Calculated properties

## strontium magnesium fluoride in P21
HSE06+D3 results
calculated band-gap energy: 9.2 eV

## lorandite (TlAsS2)
RPBE results
remark: it relaxed far from the starting structure
lattice parameter a: 6.759 Å
b lattice parameter: 12.055 Å
lattice parameter c: 15.883 Å
interaxial angle β: 111.72 degrees

## cerium hexaboride in Pm-3m
r2SCAN0 results
spin moment per Ce atom: 1.00 μ_B
measured: ordered moment = 0.7 μB (CaB6 type, for Ce, 1.3 K)

## Hf3Si2 in P4/mbm
r2SCAN+rVV10 results
lattice parameter a: 6.988 Å
lattice parameter c: 3.643 Å
measured: a = 7, c = 3.671 Å (U3Si2 type)

## Cs2In2(Te4O10)(TeO3)2 in P-1
RPBE results
lattice parameter a: 5.960 Å
b lattice parameter: 8.439 Å
lattice parameter c: 11.673 Å
α: 78.79 degrees
interaxial angle β: 89.90 degrees
unit-cell parameter γ: 73.54 degrees

## wurtzite GaN in P63mc, on the r2SCAN structure
DFT-HSE06 results
calculated band-gap energy: 3.2 eV
measured: band gap = 3.4 eV (2H)

## calcite-type gallium borate, structure relaxed at the r²SCAN level
G0W0 from PBE results
calculated smallest valence-to-conduction band separation at the same k-point: 6.83 eV

## Ti2AlC MAX phase in P63/mmc
r2SCAN-L results
remark: without LO-TO splitting
highest phonon wavenumber at q = 0 (without LO–TO splitting): 641 1/cm

## rock-salt NaCl in Fm-3m
r2SCAN+D4 results
modulus of elasticity in shear (isotropic): 17.6 GPa
E_iso: 43.6 GPa
Poisson's ratio of a randomly oriented polycrystal: 0.242
elastic tensor component C11: 61.7 GPa
elastic tensor component C12: 11.5 GPa
elastic tensor component C13: 11.5 GPa
measured: shear modulus = 15 GPa (300 K), Young's modulus = 39.98 GPa (single crystal), Poisson's ratio = 0.25 (cubic, polycrystal, 293 K), C11 = 49.4 GPa (single crystal, 298 K, adiabatic), C12 = 12.4 GPa (cubic, single crystal)

## strontium lithium nitridoaluminate in P-1
DFT-PBE results
mean atomic volume: 12 Å^3/atom

## Li2In2GeSe6 in Cc
DFT-HSE06 results
calculated band-gap energy: 2.2 eV
measured: band gap = 2.3 eV

## K3YF6 in P21/c
rVV10 results
E_form: -3.5 eV/atom

## sphene (calcium titanium silicate) in C2/c
BLYP results
elastic tensor component C33: 231 GPa
elastic tensor component C44: 56.6 GPa
elastic tensor component C66: 71.0 GPa

## C14 Laves phase TiCr2
HSE06+D3 results
spin moment per Ti atom: 0.29 μ_B
spin moment per Cr atom: 1.58 μ_B

## ZnB12O14(OH)10 in P21/c
HSE06+D3 results
lattice parameter a: 11.488 Å
b lattice parameter: 8.531 Å
lattice parameter c: 8.634 Å
interaxial angle β: 102.44 degrees

## Ca(OH)2 in P-3m1
vdW-DF2 results
bulk modulus B_0: 33 GPa
measured: bulk modulus = 33 GPa